Calculated properties

monoclinic Sr$_{2}$AgCuBiAs in Cm, no. 8 by PET-OMat-S (machine-learned potential) → aggregate shear-wave velocity V$_{S}$ 2.001 km/s, Θ$_{D}$ (elastic) 220.6 K
orthorhombic Sr$_{8}$Bi$_{3}$SbO$_{2}$ in Amm2, no. 38 by MACE-MPA-0 (machine-learned potential) → aggregate shear-wave velocity V$_{S}$ 2.142 km/s, Θ$_{D}$ (elastic) 223.2 K
Hf8B5C3 in I4/mmm by MACE-MPA-0 (machine-learned potential) → aggregate shear-wave velocity V$_{S}$ 3.151 km/s, Θ$_{D}$ (elastic) 435.6 K
Ni3Co2Pt in Pm by EAM (force field) → aggregate shear-wave velocity V$_{S}$ 2.357 km/s, Θ$_{D}$ (elastic) 350.4 K
tetragonal TaWNb$_{2}$Si$_{4}$P$_{4}$ in I4mm, no. 107 by PET-MAD-S 1.6 (machine-learned potential) → aggregate shear-wave velocity V$_{S}$ 3.558 km/s, Θ$_{D}$ (elastic) 478.9 K
HfTiTe2 in P-62m by PET-OMat-S (machine-learned potential) → aggregate shear-wave velocity V$_{S}$ 2.641 km/s, Θ$_{D}$ (elastic) 308.0 K
triclinic Co$_{3}$NiPt$_{4}$ in P1, no. 1 by EAM (force field) → aggregate shear-wave velocity V$_{S}$ 1.917 km/s, Θ$_{D}$ (elastic) 275.3 K
tetragonal BaSrSnGeN$_{4}$ in I-4, no. 82 by GGA-PBEsol → aggregate shear-wave velocity V$_{S}$ 2.561 km/s, Θ$_{D}$ (elastic) 337.2 K
Ba2Ca4AlPb in P-1 by PET-OMat-S (machine-learned potential) → aggregate shear-wave velocity V$_{S}$ 1.863 km/s, Θ$_{D}$ (elastic) 179.6 K
orthorhombic W$_{4}$RuIr$_{3}$ in Fmm2, no. 42 by PET-OMAD-S (machine-learned potential) → aggregate shear-wave velocity V$_{S}$ 2.812 km/s, Θ$_{D}$ (elastic) 381.5 K
orthorhombic Cr$_{2}$Co$_{2}$Ni$_{3}$Pt in Fmmm, no. 69 by PET-OMat-S (machine-learned potential) → aggregate shear-wave velocity V$_{S}$ 3.259 km/s, Θ$_{D}$ (elastic) 472.8 K
monoclinic CaZnAs in C2/m, no. 12 by GGA-PBEsol → aggregate shear-wave velocity V$_{S}$ 2.441 km/s, Θ$_{D}$ (elastic) 289.3 K
Fe3Ga2 in R-3m by GGA-PBEsol → aggregate shear-wave velocity V$_{S}$ 2.667 km/s, Θ$_{D}$ (elastic) 388.9 K
tetragonal Rh$_{6}$Mg$_{4}$InGa in I4/mmm, no. 139 by PET-MAD-S 1.6 (machine-learned potential) → aggregate shear-wave velocity V$_{S}$ 3.024 km/s, Θ$_{D}$ (elastic) 407.3 K
monoclinic Sr$_{4}$Ni$_{4}$Sn$_{2}$Si$_{5}$Ge in Cm, no. 8 by SevenNet-0 (machine-learned potential) → aggregate shear-wave velocity V$_{S}$ 1.878 km/s, Θ$_{D}$ (elastic) 231.5 K
monoclinic In$_{3}$Al$_{2}$P$_{3}$Sb$_{2}$ in Cm, no. 8 by GGA-PBEsol → aggregate shear-wave velocity V$_{S}$ 2.570 km/s, Θ$_{D}$ (elastic) 286.5 K
orthorhombic Sr$_{2}$AgZn in Amm2, no. 38 by GGA-PBEsol → aggregate shear-wave velocity V$_{S}$ 1.671 km/s, Θ$_{D}$ (elastic) 178.3 K
triclinic Mg$_{4}$ZrTiO$_{8}$ in P-1, no. 2 by rigid-ion Morse (force field) → aggregate shear-wave velocity V$_{S}$ 3.512 km/s, Θ$_{D}$ (elastic) 507.3 K
tetragonal Cs$_{2}$OsCl$_{5}$Br in I4mm, no. 107 by GGA-PBEsol → aggregate shear-wave velocity V$_{S}$ 1.190 km/s, Θ$_{D}$ (elastic) 127.3 K
Sc4ZrTaCo6 in I4/mmm by MACE-MPA-0 (machine-learned potential) → aggregate shear-wave velocity V$_{S}$ 2.858 km/s, Θ$_{D}$ (elastic) 383.0 K
La2IrRu2Ni in C2/m by SevenNet-l3i5 (machine-learned potential) → aggregate shear-wave velocity V$_{S}$ 1.673 km/s, Θ$_{D}$ (elastic) 211.9 K
tetragonal LaPdMnGe$_{2}$ in I-4m2, no. 119 by GGA-PBEsol → aggregate shear-wave velocity V$_{S}$ 2.550 km/s, Θ$_{D}$ (elastic) 319.2 K
Y4SiPTe2 in P2/m, No. 10 by GGA-PBEsol → aggregate shear-wave velocity V$_{S}$ 2.905 km/s, Θ$_{D}$ (elastic) 325.4 K
monoclinic La$_{8}$P$_{8}$Se$_{7}$S in Pm, no. 6 by PET-OMAD-S+D3(BJ) (machine-learned potential) → aggregate shear-wave velocity V$_{S}$ 2.069 km/s, Θ$_{D}$ (elastic) 241.6 K